Simulation summary

Within rev-vdW-DF2, the band of the Hf-O stretch of O bonded to Hf and Sn (one mode per cell) at the reacting site after the step Sn-O-H* + HfCl4 → Sn-O-HfCl3* + HCl (earlier: SnCl4 binds at O-H and loses Cl as HCl, then H2O replaces the grafted group's Cl with OH, releasing HCl (three times)) on (101) surface of α-cristobalite SiO₂ with 4.9 Q³ silanols/nm² (cell area 1.6 nm²) (remark: not checked against measurements; the product may have lower forms; less sure, as it couples to atoms that were held) is found to have an IR intensity per cell with the field normal to the surface of 30 km/mol. Within r²SCAN+rVV10, the band of the symmetric As-H stretch of AsH2 bonded to Ge (one mode per cell) at the reacting site after the step AsH3(g) + H* → AsH2* + H2(g) (at a surface Ge atom) on hydrogen-covered germanium (111) (cell area 1.2 nm²) (remark: not checked against measurements; the product may have lower forms) is found to have an IR intensity per cell with the field normal to the surface of 2.2 km/mol. Within PBEsol, the band of the C-H stretch of CH3 bonded to C (the higher in wavenumber of 2 such; one mode per cell) at the reacting site after the step ZnEt2 → ZnEt* + Et* on pristine Mo(110) (cell area 1.1 nm²) (remark: not checked against measurements; the product may have lower forms) is found to have an IR intensity per cell with the field normal to the surface of 6.9 km/mol. The band of the Ge-H stretch of GeH bonded to three Si (one mode per cell) at the reacting site before the step Cl* + H* → HCl(g) (at an adatom and the nearest rest atom (Si-Cl and Ge-H)) on otherwise clean Si(111)-2×2 with adatoms (cell area 1.5 nm²) was studied in PBEsol (remark: not checked against measurements), where its IR intensity per cell with the field normal to the surface equals 8.6 km/mol. The band of the antisymmetric C-H stretch of CH3 bonded to N (the lower in wavenumber of 2 such; 2 modes per cell) at the reacting site after the step N-H* + Mo(NtBu)2(NMe2)2 → N-Mo(NtBu)2(NMe2)* + HNMe2 on (0001) surface of β-Si₃N₄ bearing 6.0 NH₂ and 6.0 NH per square nanometer (cell area 1.5 nm²) was studied in PBEsol (remark: not checked against measurements; the product may have lower forms), where its IR intensity per cell with the field normal to the surface equals 15 km/mol. The band of the C-H stretch of CH3 bonded to Si (2 modes per cell) at the reacting site after the step SiMe3Cl → SiMe3* + Cl* on bare TiN(100) (cell area 1.2 nm²) was studied in rev-vdW-DF2 (remark: not checked against measurements; the product may have lower forms), where its IR intensity per cell with the field normal to the surface equals 6.0 km/mol. Within PBEsol, the band of the Ga-O stretch of O bonded to Ga and Si (mixed with the Si-O stretch of O bonded to Ga and Si; 2 modes per cell) at the reacting site after the step O-H* + O-SiH2(NHtBu)* → (O)2SiH2* + tBuNH2 (earlier: SiH2(NHtBu)2 binds at O-H and loses NHtBu as tBuNH2) on amorphous InGaZnO4 with 6.9 OH per nm² (1.2 nm² cell) (remark: not checked against measurements; one small patch, and a learned potential made the glass; the product may have lower forms) is found to have an IR intensity per cell with the field normal to the surface of 15 km/mol. The band of the C-H stretch of CH3 bonded to N (the higher in wavenumber of 2 such; one mode per cell) at the reacting site after the step SiMe3(NMe2) → SiMe3* + NMe2* on bare monoclinic ZrO2(-111) (1.3 nm² cell) was studied in PBEsol (remark: not checked against measurements; the product may have lower forms; rough, from few k-points), where its per-cell infrared absorption intensity summed over x and y in the surface plane equals 23 km/mol.